DFT results

crystal  system  functional  ²⁷Al quadrupolar coupling constant [MHz]  Voronoi spin population of the atom [electrons]
AlN  complex formed by a C substitutional on N and a Ti substitutional on Al, charge +1, spin 1/2, about C3v symmetry, nucleus: Al with 4 N at 1.89 to 1.90 Å, 2.97 Å from the atom with the most spin  r2SCAN on HSE06 geometries  1.48  -0.003